According to r2SCAN+rVV10, In2PSBr in P3m1 has a largest principal effective mass of holes of 7.18 m_e, a vertical energy spacing from the valence band edge to the next band below of 0.00 eV, a minimum CB to CB+1 separation ΔE_min around the CBM of 1.68 eV, a smallest separation ΔE_min to the next band for near-edge hole states of 0.00 eV and a mean in-plane effective mass of electrons me* of 0.16 m_e.
At the r2SCAN+rVV10 level, RbBeAs in P63/mmc shows a largest principal effective mass of holes of 10.978 m_e, a vertical energy spacing from the valence band edge to the next band below of 0.00 eV, a mean effective mass m* of the heavier charge carrier of 0.53 m_e and a contrast between electron and hole directions of 6.7.
According to r2SCAN meta-GGA, triclinic IMoSeTe3 in P-1 has a largest principal effective mass of holes of 1.76 m_e, a vertical energy spacing from the valence band edge to the next band below of 0.46 eV, a minimum CB to CB+1 separation ΔE_min around the CBM of 0.58 eV, a smallest separation ΔE_min to the next band for near-edge hole states of 0.26 eV and a mean intralayer effective mass of holes with the r²SCAN functional of 1.14 m_e.
At the r2SCAN meta-GGA level, Cs2AgGeCl5 in Cm shows a largest principal effective mass of holes of 15.71 m_e, a vertical energy spacing from the valence band edge to the next band below of 0.57 eV, a minimum CB to CB+1 separation ΔE_min around the CBM of 0.77 eV, a smallest separation ΔE_min to the next band for near-edge hole states of 0.51 eV, an energy separation between the CBM and the opposite-spin conduction band edge of 0.00 eV and a splitting between the spin-up and spin-down valence band maxima of 0.00 eV.
According to a calculation of effective masses (r2SCAN on HSE06's structure, without spin-orbit coupling), YCuAsI in P-3m1 has a largest principal effective mass of holes of 5.49 m_e, a vertical energy spacing from the valence band edge to the next band below of 0.00 eV, a minimum CB to CB+1 separation ΔE_min around the CBM of 0.55 eV, a smallest separation ΔE_min to the next band for near-edge hole states of 0.00 eV and a larger of the average electron and hole effective masses in r2SCAN of 1.72 m_e.
At the r2SCAN meta-GGA level, orthorhombic Cu2Ge4Se7Si in Imm2 shows a largest principal effective mass of holes of 0.51 m_e, a vertical energy spacing from the valence band edge to the next band below of 0.56 eV, a minimum CB to CB+1 separation ΔE_min around the CBM of 0.70 eV, a smallest separation ΔE_min to the next band for near-edge hole states of 0.26 eV, an energy separation between the CBM and the opposite-spin conduction band edge of 0.00 eV and a splitting between the spin-up and spin-down valence band maxima of 0.00 eV.
According to r2SCAN+rVV10, Mg3Sb2 in P-3m1 has a largest principal effective mass of holes of 1.08 m_e, a vertical energy spacing from the valence band edge to the next band below of 0.42 eV, a minimum CB to CB+1 separation ΔE_min around the CBM of 0.95 eV, a smallest separation ΔE_min to the next band for near-edge hole states of 0.33 eV and a limited electron DOS mass of 0.69 m_e. As measured, it has a hole mass of 0.57 m_e (approximate).
According to r2SCAN meta-GGA, orthorhombic BrIZr in Pnma has a largest principal effective mass of holes of 1.27 m_e, a vertical energy spacing from the valence band edge to the next band below of 0.39 eV, a minimum CB to CB+1 separation ΔE_min around the CBM of 0.00 eV, a smallest separation ΔE_min to the next band for near-edge hole states of 0.13 eV, a larger of the average electron and hole effective masses in r2SCAN of 1.08 m_e and a r2SCAN contrast between electron and hole directions of 14.8.
According to r2SCAN+rVV10, orthorhombic AuCsMnTe2 in Cmme has a largest principal effective mass of holes of 6.10 m_e, a vertical energy spacing from the valence band edge to the next band below of 0.17 eV, a minimum CB to CB+1 separation ΔE_min around the CBM of 0.14 eV and a smallest separation ΔE_min to the next band for near-edge hole states of 0.09 eV.
At the r2SCAN meta-GGA level, orthorhombic Al2CO in Pna21 shows a largest principal effective mass of holes of 2.08 m_e, a vertical energy spacing from the valence band edge to the next band below of 0.00 eV, a minimum CB to CB+1 separation ΔE_min around the CBM of 1.32 eV and a smallest separation ΔE_min to the next band for near-edge hole states of 0.00 eV.
According to r2SCAN meta-GGA, In2S3 in P-3m1 (remark: or more) has a largest principal effective mass of holes of 50 m_e.
At the r2SCAN meta-GGA level, LuMgAlC2 in P3m1 shows a largest principal effective mass of holes of 1.18 m_e, a density of states effective mass of holes mdh of 1.08 m_e, a vertical energy spacing from the valence band edge to the next band below of 0.11 eV, a smallest separation ΔE_min to the next band for near-edge hole states of 0.02 eV and a limited electron DOS mass of 1.57 m_e.
According to r2SCAN+rVV10, rhombohedral ordered GeTe0.5Se0.5 in R3m has a largest principal effective mass of holes of 0.39 m_e, a vertical energy spacing from the valence band edge to the next band below of 0.78 eV, a minimum CB to CB+1 separation ΔE_min around the CBM of 0.32 eV, a smallest separation ΔE_min to the next band for near-edge hole states of 0.56 eV and a valence-band complexity factor of 9.5.
At the r2SCAN+rVV10 level, Bi2InSe4Cl in R3m shows a largest principal effective mass of holes of 1.24 m_e, a vertical energy spacing from the valence band edge to the next band below of 0.58 eV, a minimum CB to CB+1 separation ΔE_min around the CBM of 0.24 eV, a smallest separation ΔE_min to the next band for near-edge hole states of 0.23 eV and an avg. intralayer hole eff. mass of 1.24 m_e.
According to r2SCAN+rVV10, KSnAs in P63mc has a largest principal effective mass of holes of 1.77 m_e, a vertical energy spacing from the valence band edge to the next band below of 0.82 eV, a minimum CB to CB+1 separation ΔE_min around the CBM of 0.57 eV, a smallest separation ΔE_min to the next band for near-edge hole states of 0.68 eV and a largest effective mass of either carrier type along any direction of 1.77 m_e.
At the r2SCAN meta-GGA level, Ba2ThSnO6 in R-3 shows a largest principal effective mass of holes of 1.62 m_e, a vertical energy spacing from the valence band edge to the next band below of 0.32 eV, a minimum CB to CB+1 separation ΔE_min around the CBM of 0.44 eV, a smallest separation ΔE_min to the next band for near-edge hole states of 0.00 eV, an energy separation between the CBM and the opposite-spin conduction band edge of 0.00 eV and a splitting between the spin-up and spin-down valence band maxima of 0.00 eV.
At the r2SCAN meta-GGA level, LiGa2SbO6 in R3 shows a largest principal effective mass of holes of 2.97 m_e, a vertical energy spacing from the valence band edge to the next band below of 0.16 eV, a minimum CB to CB+1 separation ΔE_min around the CBM of 3.94 eV and a smallest separation ΔE_min to the next band for near-edge hole states of 0.02 eV.
According to r2SCAN+rVV10, cubic Al2Se4Zn in Fd-3m has a largest principal effective mass of holes of 0.55 m_e, a vertical energy spacing from the valence band edge to the next band below of 0.62 eV, a minimum CB to CB+1 separation ΔE_min around the CBM of 0.00 eV, a smallest separation ΔE_min to the next band for near-edge hole states of 0.00 eV and a mean effective mass m* of the heavier charge carrier of 0.55 m_e.
At the r2SCAN+rVV10 level, orthorhombic N2SnZn in Pna21 shows a largest principal effective mass of holes of 1.97 m_e, a vertical energy spacing from the valence band edge to the next band below of 0.04 eV, a minimum CB to CB+1 separation ΔE_min around the CBM of 2.67 eV and a smallest separation ΔE_min to the next band for near-edge hole states of 0.00 eV.
At the r2SCAN+rVV10 level, CdI2-type Se2Sn shows a largest principal effective mass of holes of 1.07 m_e, a vertical energy spacing from the valence band edge to the next band below of 0.46 eV, a minimum CB to CB+1 separation ΔE_min around the CBM of 3.47 eV and a smallest separation ΔE_min to the next band for near-edge hole states of 0.00 eV.
At the r2SCAN meta-GGA level, rhombohedral BO3Tl in R-3c shows a largest principal effective mass of holes of 2.36 m_e, a vertical energy spacing from the valence band edge to the next band below of 0.78 eV, a minimum direct CB1–CB2 splitting near the CBM of 3.28 eV and a smallest separation ΔE_min to the next band for near-edge hole states of 0.46 eV.
According to r2SCAN+rVV10, tetragonal I6Rb2SbTl in I4/m has a largest principal effective mass of holes of 0.23 m_e, a vertical energy spacing from the valence band edge to the next band below of 1.51 eV, a minimum CB to CB+1 separation ΔE_min around the CBM of 0.29 eV, a smallest separation ΔE_min to the next band for near-edge hole states of 1.39 eV and a mean effective mass m* of the heavier charge carrier of 0.19 m_e.
At the r2SCAN meta-GGA level, tetragonal As4BaGa4O13 in I-4 shows a largest principal effective mass of holes of 15.41 m_e, a vertical energy spacing from the valence band edge to the next band below of 0.26 eV, a minimum CB to CB+1 separation ΔE_min around the CBM of 0.53 eV, a smallest separation ΔE_min to the next band for near-edge hole states of 0.00 eV, an energy separation between the CBM and the opposite-spin conduction band edge of 0.00 eV and a splitting between the spin-up and spin-down valence band maxima of 0.00 eV.
According to r2SCAN meta-GGA, NaLiAg2O2 in Ibam has a largest principal effective mass of holes of 1.719 m_e and a minimum direct VB1–VB2 splitting near the VBM of 0.24 eV.
At the r2SCAN meta-GGA level, SrGeTeO6 in P312 shows a largest principal effective mass of holes of 9.154 m_e and a vertical energy spacing from the valence band edge to the next band below of 0.28 eV.
According to r2SCAN+rVV10, PbGaI5 in I-4 has a largest principal effective mass of holes of 5.95 m_e, a vertical energy spacing from the valence band edge to the next band below of 0.45 eV, a minimum CB to CB+1 separation ΔE_min around the CBM of 0.42 eV, a smallest separation ΔE_min to the next band for near-edge hole states of 0.36 eV and a limited electron DOS mass of 5.29 m_e.
At the r2SCAN meta-GGA level, monoclinic BaO2Pb in C2/c shows a largest principal effective mass of holes of 3.63 m_e, a vertical energy spacing from the valence band edge to the next band below of 0.58 eV, a minimum CB to CB+1 separation ΔE_min around the CBM of 1.15 eV, a smallest separation ΔE_min to the next band for near-edge hole states of 0.35 eV, an energy separation between the CBM and the opposite-spin conduction band edge of 0.00 eV and a splitting between the spin-up and spin-down valence band maxima of 0.00 eV.
According to r2SCAN meta-GGA, orthorhombic FeInN2 in Pna21 has a largest principal effective mass of holes of 1.97 m_e, a vertical energy spacing from the valence band edge to the next band below of 0.49 eV, a minimum CB to CB+1 separation ΔE_min around the CBM of 0.62 eV, a smallest separation ΔE_min to the next band for near-edge hole states of 0.33 eV, an energy separation between the CBM and the opposite-spin conduction band edge of 0.00 eV and a splitting between the spin-up and spin-down valence band maxima of 0.00 eV.
At the r2SCAN+rVV10 level, TlLaCd3Se5 in P3m1 shows a largest principal effective mass of holes of 1.27 m_e, a vertical energy spacing from the valence band edge to the next band below of 0.47 eV, a minimum CB to CB+1 separation ΔE_min around the CBM of 0.62 eV and a smallest separation ΔE_min to the next band for near-edge hole states of 0.31 eV.
At the r2SCAN+D4 level, trigonal Cd2Cl2Se in P-3m1 (remark: or more) shows a largest principal effective mass of holes of 50 m_e.
According to r2SCAN meta-GGA, rhombohedral BiIn3O6 in R3 has a largest principal effective mass of holes of 2.96 m_e, a vertical energy spacing from the valence band edge to the next band below of 1.44 eV, a minimum CB to CB+1 separation ΔE_min around the CBM of 1.88 eV and a smallest separation ΔE_min to the next band for near-edge hole states of 1.18 eV.
According to r2SCAN+rVV10, BaCS3 in R3m has a largest principal effective mass of holes of 2.04 m_e, a vertical energy spacing from the valence band edge to the next band below of 0.53 eV, a minimum CB to CB+1 separation ΔE_min around the CBM of 1.74 eV and a minimum direct VB1–VB2 splitting near the VBM of 0.47 eV.